formula  space group  case  method  remark  result
amorphous In-Ga oxide (In:Ga = 2:1)  -  O atom (bonded to 2 In and 1 Ga; 2.89 Å from the defect) at an O vacancy holding two H (charge 0; as two H on metals; the missing O was bonded to 1 In and 2 Ga; nearest metals Ga at 1.9 Å, Ga at 2.0 Å, In at 2.5 Å, In at 3.1 Å and In at 3.3 Å)  r²SCAN  such values missed their lab check; a learned potential made the glass; the sign means little, as η is near 1  C_Q (e²qQ/h) of ¹⁷O 5.12 MHz; η_Q 0.90
amorphous Ga-Zn oxide (Ga:Zn = 1:1)  -  O atom (of a hydroxyl; neighbours Ga at 1.89 Å (which has 4 O), Ga at 1.92 Å (4 O); H at 0.982 Å; 0.98 Å from the defect) at interstitial H (charge +1; as a hydroxyl; nearest metals Ga at 2.4 Å, Ga at 2.5 Å, Ga at 2.6 Å, Zn at 2.9 Å and Zn at 3.1 Å)  LAK with a full core hole on r2SCAN geometries  such values missed their lab check; a learned potential made the glass; includes a lasting rearrangement of the glass  O K-edge absorption onset shift relative to the same atom without the defect 1.41 eV; E_centroid(with defect) − E_centroid(without defect) for the same atom's O K-edge absorption 0.95 eV
Ge(100)-(2×1):F with one F on each dimer atom  -  etch step (*Ge)2GeF2 + Br(g) → (*Ge)GeBrF2 + *Ge• (Br• breaking the Ge-Ge back bond; once the site has reacted with 1 F2), periodic surface cell, 1.28 nm² in area  RPBE//r2SCAN+rVV10  not checked against measurements; a structure isn't fully relaxed; its electronic state is in doubt; without the halogen atom's spin-orbit coupling  reaction energy from the separated reactants to the product -1.01 eV
monoclinic ZrO2  P2_1/c, no. 14  defect pair of an interstitial F atom and a substitutional Cl impurity at the O site, most favourable atomic arrangement for each defect charge  HSE  not checked against measurements  defect level E(+2/0) − E_v, hydrostatic strain with ΔV/V₀ = -1.5% 1.421 eV; defect level E(+2/0) − E_v, hydrostatic strain with ΔV/V₀ = +1.5% 1.577 eV; defect level E(+2/0) − E_v, (001) biaxial strain of -2% 1.701 eV; defect level E(+2/0) − E_v, (001) biaxial strain of +2% 1.436 eV; thermodynamic transition level ε(+2/0) relative to the valence band maximum, uniaxial stress along [100] giving -1% strain 1.468 eV; thermodynamic transition level ε(+2/0) relative to the valence band maximum, uniaxial stress along [100] giving +1% strain 1.527 eV
a-Ta2O5  -  one Ne atom, at one cell's bottleneck, in a ring of 5 Ta and 5 O atoms, centred 1.79 Å from the nearest atom of the undisturbed glass, closest contact Ne to O 2.19 Å, at the transition state  r2SCAN+rVV10  a learned potential made the glass  neon partial charge from Bader analysis -0.06 e; maximum host-atom displacement 0.42 Å; strain energy of the glass network 0.66 eV
AlN  -  defect pair of a substitutional Sc impurity at the Al site and a substitutional C impurity at the N site, charge 0, spin 1/2, about C3v symmetry, nucleus: Al with 4 N at 1.90 to 1.91 Å, 2.84 Å from the atom with the most spin  HSE  the isotropic part lacks core polarization  isotropic component of the aluminum-27 hyperfine interaction 1.00 MHz; b(²⁷Al) = (A_∥ − A_iso)/2 0.37 MHz
In at the Cu(111)/bilayer graphene coincidence interface  -  one solute atom per 0.66 nm², matched at 12:13 surface cells, rotated by 16.1°, graphene strained by -1.5% and -1.5%  r2SCAN+rVV10  not checked against measurements; an idealized interface, with no sites tried inside the graphene  solute free-surface segregation energy, Cu fracture surface vs bulk Cu substitutional site (negative if favourable) -1.26 eV
WC  P-6m2, no. 187  helium trapped by the tungsten vacancy, He coordination: 6 C + 8 W  r²SCAN  -  shortest helium-carbon distance 2.33 Å; shortest helium-tungsten distance 2.77 Å; off-centre distance of helium from the closest ideal tungsten site (vacated) 0.00 Å
N absorbed interstitially beneath the Si/Ti mixed-terminated (131) surface of C54-type TiSi2  -  axes a < b < c, the most weakly bound atom of an adsorbed layer of 9.5 N atoms/nm² (7 per cell), with the others left on the surface, most stable site 2.15 to 4.3 Å deep  RPBE on rescaled rev-vdW-DF2 geometries  the same calculation in rev-vdW-DF2 missed its lab check on pure metals; the layer reconstructs the surface, and other reconstructions may be lower  energy referenced to nitrogen adsorbed on the surface 1.69 eV
thermal atomic layer deposition of nickel on Ni(111) from cyclopentadienylnickel nitrosyl and then H2O  -  doses: 10 Pa for 2 s then 100 Pa for 10 s, with 5 s purges  a mean-field microkinetic model on r2SCAN+rVV10//rev-vdW-DF2 (worse than guessing on published processes)  this model missed its lab check; the model has no sink for the precursor's carbon, so any that stays limits growth  lower bound of the atomic layer deposition temperature window, scanned over 50–400 °C 375 °C
HCOOH(ads) → CHOH(ads) + O(ads) on Me-amd-precovered (2.4 nm⁻²) Ru(10-15)  -  1.69 nm² cell, Me-amd: N,N'-dimethylacetamidinate  r2SCAN+rVV10//rev-vdW-DF2  the same calculation in rev-vdW-DF2 missed its lab check on clean surfaces' barriers  intrinsic activation energy of the surface step, from the adsorbed reactant 0.53 eV; reverse activation energy relative to the separately adsorbed products 1.55 eV
dried non-crystalline SiO2 with strained, surface-exposed Si and free OH at an areal density of 1.4 nm⁻²  -  Hf atom (bonded to 2 H and 12 C) of intact adsorbed HfCp2Me2, surface coverage 0.69 nm⁻²  r2SCAN ΔSCF on r2SCAN+rVV10 geometries  not checked against measurements; one small patch, and a learned potential made the glass; the surface is metastable, as it has a lower form; partly dissociated, with a bond stretched by over 18%; at best metastable, as a reacted form is lower; less sure for a transition metal in a compound  core-level Hf 4f7/2 binding-energy shift (relative to Hf bonded to 12 C in gaseous HfCp2Me2) 1.89 eV; initial-state part of the Hf 4f7/2 shift (relative to Hf bonded to 12 C in gaseous HfCp2Me2) 2.59 eV; final-state (screening) part of the Hf 4f7/2 shift (relative to Hf bonded to 12 C in gaseous HfCp2Me2) -0.70 eV
Rh  Fm-3m  randomly placed Ru atoms on Rh sites, 12.0 per 100 lattice sites  r2SCAN on PBEsol geometries  -  approximate relative contribution of rhodium to the PDOS at E_F 88 %; approximate relative contribution of ruthenium to the PDOS at E_F 12 %
pristine (010) facet of Pnma NiSi (smallest lattice constant b)  -  C atom (in C4H9S; bonded to 2 H, C and S) of reacted BuSH (split into C4H9S (on Si) and H (on Si)), surface coverage 0.89 nm⁻²  r2SCAN ΔSCF on r2SCAN+rVV10 geometries  its lab check passed, but had no case like this; the thin slab distorts; the surface is metastable, as it has a lower form; other products may be lower  BE(C 1s) relative to the Fermi edge with single-line experimental calibration 284.89 eV
reaction HfH(cyclo[CCHCHCHCH])Cp(NH)Cl* → HfH(cyclo[CCHCHCHCH])CpCl* + NH* on Hf/N-terminated HfN(100)  -  -  rev-vdW-DF2  this method missed its lab check; the barrier may be too low, as DFT didn't follow the whole path  intrinsic activation energy of the surface step, from the adsorbed reactant 2.06 eV
4H-SiC  P63mc  B on Si's site next to interstitial C, in its lowest form at each charge  DD-r2SCAN  not checked against measurements  lowest eigenvalue of the elastic dipole tensor in charge state 0 (positive for lattice expansion) -6.0 eV; P_2 (q = 0), elastic dipole tensor eigenvalue with P_1 ≤ P_2 ≤ P_3 (positive for expansion) -4.1 eV; largest principal value of the elastic dipole tensor in charge state 0 (positive for lattice expansion) 22.9 eV
surface step Mo(CH2CHCH2)4* + H* → Mo(CH2CHCH2)3* + CH3CHCH2* on an Mo(110) slab carrying 11.4 preadsorbed H atoms per nm²  -  slab area 1.75 × 10⁻¹⁴ cm² per cell  harmonic transition-state theory on optB88-vdW//rev-vdW-DF2  the same calculation in rev-vdW-DF2 missed its lab check on clean surfaces' barriers; the barrier may be too high, as the path starts above the reactants' lowest state; an earlier saddle may be higher; may be too fast, as any rise to the separated fragments isn't counted  base-10 logarithm of the per-site forward rate constant in s⁻¹ at 200 °C and unit coverages -9.8; base-10 logarithm of the per-site forward rate constant in s⁻¹ at 300 °C and unit coverages -5.7; base-10 logarithm of the per-site forward rate constant in s⁻¹ at 400 °C and unit coverages -2.8
CHNC* on Al/Ru-terminated RuAl(110)  -  -  RPBE//rev-vdW-DF2  the same calculation in rev-vdW-DF2 missed its lab check  ΔE_f (vs. CH4(g), NH3(g), H2(g)) 4.15 eV
a-SiO_x with x = 1.75 (simulation cell: Si40O70)  -  reaction Si-Si + HBr → Si-Br + H-Si of one molecule with one Si-Si bond, for one 2.38 Å bond taken as typical, between an attacked Si with 3 O and 1 Si nearest neighbours and a leaving Si with 3 O and 1 Si at 107°, 108° and 118° to the bond  transition-state theory on r2SCAN+rVV10  not checked against measurements; the glass is a bond-switching model; other bonds change too; may be several orders of magnitude too high; no tunnelling or back reaction  log10 of the first-order rate constant in s⁻¹ at 25 °C for a molecule adjacent to the bond -10.6; decadic logarithm of the rate in s⁻¹, normalised per bond, with the dissolved molecules in equilibrium with 1 bar of gas at 25 °C -20.5
zb-GaN:Mg,Sn with Mg on 8.33% and Sn on 8.33% of cation sites  -  cell and ions relaxed to zero stress, single Ga40Mg4Sn4N48 SQS cell  r2SCAN+rVV10  -  effective number of nearest neighbors of N 4.0; mean interatomic distance from N to its bonded neighbors 1.964 Å
hydroxylated α-Al2O3(0001), with 15.3 bridging OH per nm², then modified (OH replaced by Cl: 15.3 per nm²)  -  recoil ejection of Al2Cl5 from the surface, E_recoil = 3.395 eV applied to Al2Cl5 as a whole along the outward surface normal, 2 Al-Cl surface bonds, Al 1.71 Å below the topmost atom, 1.37 nm² cell, 0 K, single trajectory, desorbing fragment = kicked atoms and any ligands dragged along, minus those lost  r2SCAN molecular dynamics  -  force opposing the fragment's departure at 764.02 fs -0.16 eV/Å
the reaction CH2OH* → CH2* + OH* on Al-terminated NiAl(100)  -  -  harmonic transition-state theory on RPBE//rev-vdW-DF2  -  log10 of the rate constant of the forward reaction in s⁻¹ at 200 °C 9.1; log10 of the rate constant of the forward reaction in s⁻¹ at 300 °C 9.9; log10 of the rate constant of the forward reaction in s⁻¹ at 400 °C 10.5; base-10 logarithm of the per-site reverse rate constant in s⁻¹ at 300 °C and unit coverages -6.7
bare Au(111)  -  ordered monolayer of the alcohol C10H5F17O (R-OH → RO* + ½ H2, R = 1H,1H,2H,2H-perfluorodecyl)  rev-vdW-DF2  this kind of calculation missed its lab check; without the herringbone reconstruction  molecular areal density of lowest energy per molecule (candidates 2.29, 2.75 and 3.43) 2.75 molecules/nm²
AlH(CH3)2(ad) → Al(CH3)2(ad) + H(ad) on Al/Sc-terminated Al3Sc(111) precovered with N(CH3)2 at 4.3 × 10¹⁴ cm⁻²  -  slab area 1.16 × 10⁻¹⁴ cm² per cell  harmonic transition-state theory on RPBE//rev-vdW-DF2  -  log10 of the rate constant of the forward reaction in s⁻¹ at 200 °C 8.8; log10 of the rate constant of the forward reaction in s⁻¹ at 300 °C 9.5; log10 of the rate constant of the forward reaction in s⁻¹ at 400 °C 9.9; base-10 logarithm of the per-site reverse rate constant in s⁻¹ at 300 °C and unit coverages 10.4
a-InGaZnO (In:Ga:Zn = 2:3:1)  -  O atom (bonded to 3 In and 1 Zn; 3.38 Å from the defect) at an O vacancy (charge +2; the missing O was bonded to 3 In; nearest metals In at 2.2 Å, In at 2.4 Å, In at 2.7 Å, Ga at 2.8 Å and Zn at 3.3 Å)  r²SCAN  such values missed their lab check; a learned potential made the glass  C_Q (e²qQ/h) of ¹⁷O -2.18 MHz; η_Q 0.56
ordered Ga0.75Al0.25P  P-43m, no. 215  substitutional La impurity at the Al site, chemically ordered alloy  r2SCAN with HSE06 band edges + a polaron self-interaction correction  less sure for a partly filled d or f shell; may be too deep  (+1/0) thermodynamic transition level above the valence band edge 0.20 eV; (+1/0) thermodynamic transition level below the conduction band edge 2.09 eV
amorphous HfO2 with 6.7 OH per nm²  -  recoil ejection of O from the surface, kick along the outward normal to the O atom, which has 3 O-Hf bonds to the surface and lies 3.17 Å below the highest atom, 1.19 nm² cell at 0 K  PBEsol on r2SCAN geometries  not checked against measurements; a learned potential made the glass  vertical dissociation energy for removing a neutral oxygen atom at fixed geometry 10.10 eV
amorphous ternary oxide containing gallium and zinc in a mole ratio of 2 to 1  -  O atom (bonded to 2 Ga and 1 Zn; 3.11 Å from the defect) at an O vacancy holding one H (charge +1; as H on metal; the missing O was bonded to 2 Ga and 1 Zn; nearest metals Ga at 2.1 Å, Zn at 2.4 Å, Ga at 2.5 Å, Ga at 2.6 Å and Zn at 3.2 Å)  r²SCAN  not checked against measurements; a learned potential made the glass; without the cell's charged background, about 0.2 eV higher per unit of positive charge; with the core hole its sign may differ  initial-state O 1s core-level binding energy shift relative to the O average in the defect-free film 0.42 eV; initial-state oxygen 1s core-electron binding energy minus that of the same atom without the defect 0.34 eV
amorphous ternary oxide containing gallium and zinc in a mole ratio of 1 to 2  -  Zn atom (bonded to 4 O at 1.91 to 2.13 Å), undefected host, quenched structure no. 7  r²SCAN  such values missed their lab check; a learned potential made the glass  nuclear quadrupole coupling constant C_Q of ⁶⁷Zn 17.8 MHz; η_Q 0.27
WSe2  -  struck Se lattice atom, 2H phase, W coordination 3, 150 atoms, 0 K, r2SCAN+rVV10 a and c, recoil ~3° from the direction of one bond, toward the neighbour, 3° from the nearest bond, polar angle 46° from c, impact parameter 0.1 Å relative to the W atom 2.5 Å ahead, one trajectory, recoil energy 35.7 eV  r2SCAN molecular dynamics  -  E_pot(t = 63.45 fs) − E_pot(perfect crystal) 13.15 eV; E_pot(t = 93.94 fs) − E_pot(perfect crystal) 22.05 eV; E_pot(t = 137.82 fs) − E_pot(perfect crystal) 26.88 eV; E_pot(t = 208.29 fs) − E_pot(perfect crystal) 25.76 eV; E_pot(t = 310.75 fs) − E_pot(perfect crystal) 22.03 eV; E_pot(t = 465.52 fs) − E_pot(perfect crystal) 20.63 eV
a layer of atomic F on the Si/Ti-terminated Ti5Si3(0001) surface  -  4.2 F atoms/nm²  BEEF-vdW on rescaled rev-vdW-DF2 geometries  the same calculation in rev-vdW-DF2 missed its lab check on pure metals  average adsorption energy per F atom relative to HF(g) − ½ H2(g), negative if exothermic -2.04 eV
ZnO  -  interstitial O, spin-polarized, total moment 1 μB at charge state +1 and 0 μB at charge state 0  DD-r2SCAN  such values missed their lab check  emission FWHM at 0 K for electron capture in charge state +1 0.55 eV